Computed values

excess Na atom dissolved in OSG (SiCOH) with 1 methyl : 3 Si, charge +1, Fermi level at mid-gap, mean over cells' lowest sites | DD-PBE0 on r²SCAN geometries (remark: not checked against measurements; the glass is a bond-switching model) | solution energy referenced to the isolated Na atom -2.98 eV
SiO2 in non-crystalline form, one Xe atom, at one cell's lowest site, centred 3.07 Å from the nearest atom of the undisturbed glass, closest contact Xe to O 3.18 Å | PBE0-D3(BJ) on r²SCAN+rVV10 geometries (remark: not checked against measurements; a learned potential made the glass) | energy of solution from the gas phase (negative if energetically favourable) -0.05 eV
HfO2 in non-crystalline form, one Ar atom, at one cell's lowest site, centred 0.94 Å from the nearest atom of the undisturbed glass, closest contact Ar to O 2.66 Å | r²SCAN on r²SCAN+rVV10 geometries (remark: not checked against measurements; a learned potential made the glass; bonds of the glass change) | energy of solution from the gas phase (negative if energetically favourable) 2.48 eV
an extra Ge atom in amorphous TaN, relaxed from the largest voids, mean over sites | PBEsol on r²SCAN geometries (remark: not checked against measurements; a learned potential made the glass; the glass settled further at some sites) | formation energy in the Ge-rich limit (bulk Ge reference) 0.91 eV
one excess Mo atom in hydrogenated a-Si with 10% H, charge 0, mean over cells' lowest sites | HSE06 on r²SCAN geometries (remark: not checked against measurements; a learned potential made the glass; the glass settled further in some cells) | solution energy referenced to the isolated Mo atom -4.84 eV
titanium diboride in P6/mmm, hexagonal, substitutional silver impurity at the boron site, rich limits set by the pure elements or spontaneous vacancies, ignoring other compounds | r2SCAN meta-GGA (remark: not checked against measurements; may not be converged with the cell's size) | E_sol(Ag), Ti-rich, μ_Ag = E_bulk(Ag) 5.79 eV | E_sol(Ag), B-rich, μ_Ag = E_bulk(Ag) 7.47 eV
added Ru atom in a-Al3O3N, charge +2, Fermi level at mid-gap, mean over cells' lowest sites | r²SCAN+rVV10 on r²SCAN geometries (remark: not checked against measurements; a learned potential made the glass) | formation energy in the Ru-rich limit (bulk Ru reference) 3.84 eV | solution energy referenced to the isolated Ru atom -2.83 eV
OSG (SiCOH) with one methyl group per three Si atoms (modeled as Si30C10O55H30), one triplet O2 molecule, at one cell's lowest site, centred 2.93 Å from the nearest atom of the undisturbed glass, closest contact O to H 2.85 Å | rev-vdW-DF2 on r²SCAN+rVV10 geometries (remark: not checked against measurements; the glass is a bond-switching model; the search can miss sites where the gas takes an electron or reacts) | energy of solution from the gas phase (negative if energetically favourable) -0.22 eV
added Al atom in a-La2O3, charge +3, Fermi level at mid-gap, mean over cells' lowest sites | r²SCAN+rVV10 on r²SCAN geometries (remark: not checked against measurements; a learned potential made the glass; the glass settled further in some cells) | formation energy in the Al-rich limit (bulk Al reference) -5.54 eV | solution energy referenced to the isolated Al atom -9.28 eV
added Al atom in a-Si4O5N2, charge +3, Fermi level at mid-gap, mean over cells' lowest sites | HSE06 on r²SCAN geometries (remark: not checked against measurements; a learned potential made the glass) | solution energy referenced to the isolated Al atom 0.67 eV
an extra Mg atom in silicon-rich hydrogenated amorphous silicon nitride (SiN:H) with 13% H, charge +2, Fermi level at mid-gap, mean over cells' lowest sites | r²SCAN+rVV10 on r²SCAN geometries (remark: not checked against measurements; the glass is a bond-switching model) | formation energy in the Mg-rich limit (bulk Mg reference) 0.66 eV | solution energy referenced to the isolated Mg atom -1.16 eV
Nb2O5 in non-crystalline form, one He atom, at one cell's lowest site, centred 2.77 Å from the nearest atom of the undisturbed glass, closest contact He to O 2.80 Å | PBE0-D3(BJ) on r²SCAN+rVV10 geometries (remark: not checked against measurements; a learned potential made the glass) | energy of solution from the gas phase (negative if energetically favourable) -0.04 eV
ZrC in Fm-3m, interstitial H, most stable site, H next to 1 C, H taken from H2 gas | PBEsol on rescaled r²SCAN geometries (remark: not checked against measurements) | solution energy E_sol excluding zero-point energy 0.51 eV | impurity solution energy after r2SCAN zero-point correction 0.68 eV
interstitial Ca in a-C:H (36 at.% H), charge +2, Fermi level at mid-gap, mean over cells' lowest sites | PBEsol on r²SCAN geometries (remark: not checked against measurements; the glass is a bond-switching model; the glass settled further in some cells) | formation energy in the Ca-rich limit (bulk Ca reference) 1.45 eV | solution energy referenced to the isolated Ca atom -0.66 eV
single interstitial Mo atom in a-SiBCN:H with 8% H, charge +1, Fermi level at mid-gap, mean over cells' lowest sites | r²SCAN+rVV10 on r²SCAN geometries (remark: not checked against measurements; the glass is a bond-switching model; the guest binds to a flaw of the glass in some cells; the glass settled further in some cells) | formation energy in the Mo-rich limit (bulk Mo reference) 1.00 eV | solution energy referenced to the isolated Mo atom -4.99 eV
added Ir atom in a-HfSiO4, charge -1, Fermi level at mid-gap, mean over cells' lowest sites | DD-PBE0 on r²SCAN geometries (remark: not checked against measurements; a learned potential made the glass) | solution energy referenced to the isolated Ir atom -1.90 eV
added Cu atom in a-Hf41Si11N48, relaxed from the largest voids, mean over sites | RPBE on r²SCAN geometries (remark: not checked against measurements; a learned potential made the glass) | formation energy in the Cu-rich limit (bulk Cu reference) 0.69 eV
extra Cu atom in amorphous SiOₓ with x = 1.75, charge +2, Fermi level at mid-gap, mean over cells' lowest sites | r²SCAN+rVV10 on r²SCAN geometries (remark: not checked against measurements; the glass is a bond-switching model; charge or spin leaves the guest in some cells) | formation energy in the Cu-rich limit (bulk Cu reference) 5.76 eV | solution energy referenced to the isolated Cu atom 1.62 eV
added Ir atom in a-TaC, relaxed from the largest voids, mean over sites | r2SCAN meta-GGA (remark: not checked against measurements; a learned potential made the glass; the glass settled further at some sites) | formation energy in the Ir-rich limit (bulk Ir reference) -0.74 eV
amorphous Si36F8O68 representing fluorosilicate glass (SiOF) with 7 at.% F, one H2O molecule, at one cell's lowest site, centred 2.85 Å from the nearest atom of the undisturbed glass, closest contact H to F 1.93 Å | PBE0-D3(BJ) on r²SCAN+rVV10 geometries (remark: not checked against measurements; the glass is a bond-switching model) | energy of solution from the gas phase (negative if energetically favourable) -0.42 eV
trinickel aluminide in Pm-3m, cubic, chlorine interstitial, most stable site, Cl taken from Cl2 gas | RPBE on rescaled r²SCAN geometries (remark: not checked against measurements; run without spin, though r2SCAN would give the crystal moments; the small cell strains the interstitial, raising its energy) | solution energy E_sol excluding zero-point energy 4.14 eV | impurity solution energy after r2SCAN zero-point correction 4.19 eV
vanadium mononitride in P-6m2, hexagonal, substitutional cobalt impurity at the vanadium site | r2SCAN meta-GGA (remark: not checked against measurements) | Co impurity formation energy, referenced to bulk Co and bulk V 3.53 eV
added Co atom in a-HfSiO4, charge -1, Fermi level at mid-gap, mean over cells' lowest sites | HSE06 on r²SCAN geometries (remark: not checked against measurements; a learned potential made the glass; an electronic state is unsure; this method may prefer other sites) | solution energy referenced to the isolated Co atom 0.42 eV
SiO2 glass with six Si atoms per OH group (represented by Si36O75H6), one triplet O2 molecule, at one cell's lowest site, centred 2.9 Å from the nearest atom of the undisturbed glass, closest contact O to H 2.89 Å | PBE0-D3(BJ) on r²SCAN+rVV10 geometries (remark: not checked against measurements; the glass is a bond-switching model; the search can miss sites where the gas takes an electron or reacts) | energy of solution from the gas phase (negative if energetically favourable) -0.19 eV
titanium monosilicide in Pnma, orthorhombic, one H atom captured by the Ti monovacancy, H next to 3 Ti and 4 Si, including the vacancy's formation, H taken from H2 gas, removed Ti referred to the pure element | r2SCAN meta-GGA (remark: not checked against measurements) | solution energy E_sol excluding zero-point energy 3.37 eV | heat of solution with zero-point correction 3.39 eV
NiAl in Pm-3m, Cu on Ni's site | RPBE on r²SCAN geometries (remark: not checked against measurements) | Cu impurity formation energy, referenced to bulk Cu and bulk Ni 0.76 eV
interstitial Ir impurity in hydrogenated silicon nitride dielectric (amorphous SiN:H, [H] = 20 at.%), charge -1, Fermi level at mid-gap, mean over cells' lowest sites | DD-PBE0 on r²SCAN geometries (remark: not checked against measurements; the glass is a bond-switching model) | solution energy referenced to the isolated Ir atom -5.14 eV
Ti2AlN in P63/mmc, hexagonal, copper interstitial | RPBE on r²SCAN geometries (remark: not checked against measurements) | Cu defect formation energy (reference: elemental bulk Cu) 1.18 eV
porous organosilicate glass (SiCOH) with two methyl groups to three Si (modelled as Si27C18O45H54), one H2O molecule, at one cell's lowest site, centred 2.43 Å from the nearest atom of the undisturbed glass, closest contact H to O 1.93 Å | r²SCAN on r²SCAN+rVV10 geometries (remark: not checked against measurements; the glass is a bond-switching model) | energy of solution from the gas phase (negative if energetically favourable) -0.39 eV
zirconium mononitride in Fm-3m, cubic, platinum interstitial | RPBE on r²SCAN geometries (remark: not checked against measurements; it pushes an atom of N off its site) | Pt defect formation energy (reference: elemental bulk Pt) 7.85 eV
single Zn impurity atom in low-density glassy SiO2, charge 0, mean over cells' lowest sites | HSE06 on r²SCAN geometries (remark: not checked against measurements; the glass is a bond-switching model) | solution energy referenced to the isolated Zn atom 0.00 eV
calcium interstitial in hydrogenated SiCN glass, 39 at.% hydrogen, charge +2, Fermi level at mid-gap, mean over cells' lowest sites | HSE06 on r²SCAN geometries (remark: not checked against measurements; the glass is a bond-switching model; the glass settled further in some cells) | solution energy referenced to the isolated Ca atom -1.75 eV